At the WC level, Mo3HfC4 [Cmmm] (cell parameters taken from HfTa3C4) shows a theoretical band gap of 0.0 eV.
According to LDA, ordered Cd0.5Hg0.5InF5 [P-1] has a theoretical band gap of 2.0 eV.
At the r2SCAN level, Ge2Pb5C [Pmm2] shows a theoretical band gap of 0.0 eV.
At the HSEsol level, GaCa3O [Pm-3m] (biaxial ε∥ = -0.8%, (001) plane) shows a theoretical band gap of 0.0 eV.
At the HLE16 level, Ba2SSe [R-3m] (-0.8% uniaxial strain along [0001]) shows a theoretical band gap of 3.4 eV.
At the HSE06 level, AgHgInSe3 [Cm] shows a theoretical band gap of 0.3 eV.
When BiSCl (SbSI type, Pnma) is measured, the band gap is 1.89 eV. At the r2SCAN+D4 level, BiSCl [P3m1] shows a theoretical band gap of 1.9 eV.
According to sX-LDA, Sr3CaS4 [Cmmm] has a theoretical band gap of 2.9 eV.
At the PBEsol level, GaAgSc2 [P4/mmm] shows a theoretical band gap of 0.0 eV.
According to HSE06, ScRhZn4 [F-43m] has a theoretical band gap of 0.5 eV.
According to HSE06, Sr2GeSe3 [P-3m1] has a theoretical band gap of 2.2 eV.
According to HSE06, Fe2YMg2 [I4/mmm] has a theoretical band gap of 0.0 eV.
According to rSCAN, ZrSrP2O8 [C2/m] has a theoretical band gap of 4.7 eV.
At the PBEsol+DMFT level, YScNi4Ga2 [P-6m2] shows a theoretical band gap of 0.0 eV.
At the SCAN level, Li2TiF6 [Fm-3m] shows a theoretical band gap of 5.4 eV.
At the r2SCAN+D3(BJ) level, AgBS2 [C2/c] (-1% biaxial strain in the (001) plane) (remark: doubtful: it relaxed to a cell whose proportions differ from the given one's by over 8%) shows a theoretical band gap of 1.7 eV.
At the EV93 level, Hg3SSe2 [Imm2] (cell parameters taken from Cd3SSe2) shows a theoretical band gap of 0.0 eV.
Measurements on TiO2 (anatase, I41/amd) find a band gap of 3.2 eV. At the MN15-L level, titanium dioxide (TiO2) [C2/m] shows a theoretical band gap of 3.4 eV.
At the TASK level, Al2InPAs2 [Imm2] (at 2 GPa) shows a theoretical band gap of 2.5 eV.
At the HSEsol level, KNaLiVS4 [I-4] (on the lattice of KNaLiVSe4) shows a theoretical band gap of 2.3 eV.
At the HSE06 level, Ir5InAl4 [P4/mmm] shows a theoretical band gap of 0.0 eV.
According to HSE06, AlCdSbSe [R3m] has a theoretical band gap of 1.2 eV.
According to HSE06, half-Heusler TiIrAs [F-43m] (-1% biaxial strain in the (001) plane) has a theoretical band gap of 1.6 eV.
At the HSE06 level, Nb2VRh [P4/mmm] (+1.5% biaxial strain in the (001) plane) shows a theoretical band gap of 0.0 eV.